Calculations on a TlCu₂TaS₄(010) slab [Ama2, No. 40] with r2SCAN yield an ionization potential (IP) of 5.2 eV.
Calculations on H in an interstitial position in NbS₂I₂ [C2/m, No. 12] with the study of a defect (r2SCAN+rVV10, against HSE06's band edges) yield a mid-gap defect formation energy in the most favourable chemical-potential limit of 1.67 eV.
Calculations on Mg₂Sn₂AsP₃ [C2, No. 5] with an optimally tuned hybrid (PBE-based, with a spin-orbit correction) yield a computed direct–fundamental bandgap difference (optimally tuned hybrid functional) of 0.00 eV.
Calculations on tetragonal SrHfO3 [I4/mcm] with G₀W₀@r2SCAN (with r2SCAN's spin-orbit coupling added) yield a computed G0W0+SOC direct band gap of 6.33 eV and a computed minimum direct gap minus fundamental gap from G0W0 with spin-orbit coupling of 0.03 eV.
With r2SCAN+rVV10, we obtain for CsPb₅ScO₁₂ [C2/m, No. 12] a magnetic moment per atom of 0.0 Bohr magnetons per atom.
With r2SCAN, we obtain for a half-Heusler MgNiSb(331) slab [F4̄3m, No. 216] (treated as non-magnetic) a surface energy of 1.1 J m-2.
With r2SCAN+rVV10, we obtain for Sr₂Pb₆La₄V₅S₂₂ [P1̄, No. 2] a formation energy per atom of -1.5 eV per atom.
Calculations on B₃AsO₆ [P2₁3, No. 198] with r2SCAN+rVV10 yield a ρ_calc of 2.02 g/cm³, a formation energy with respect to competing phases of 87 meV/atom and an atomisation energy per atom of 6.08 eV per atom.